Simulation summary

Q: What does RPBE//rev-vdW-DF2 give for the (CH3)2NNH2* → N(CH3)2* + NH2* step on acac-precovered Ir(111) (3.1 acac nm⁻²) (1.61 nm² cell, acac: acetylacetonate) (remark: the layer has a lower arrangement that the search missed; the layer rearranges into a higher form than its reference, and a lower one may exist; the search may have missed a lower arrangement of the layer; the reactant is unbound in this method, so this means little)?
A: The transition-state energy relative to the adsorbed reactant is 2.18 eV.

Task: estimate the RPBE//rev-vdW-DF2 result for the reaction CH3OH* → CH3* + OH* on Rh(111) precovered with 2.5 Me-amd per nm² (1.57 nm² cell, Me-amd: N,N'-dimethylacetamidinate) (remark: the barrier may be too high, as the path starts above the reactants' lowest state).
Answer: transition-state energy relative to the adsorbed reactant 2.34 eV, ETS − E(separately adsorbed products) 1.85 eV and transition-state level on the energy profile, with the gas-phase reactant as zero 2.30 eV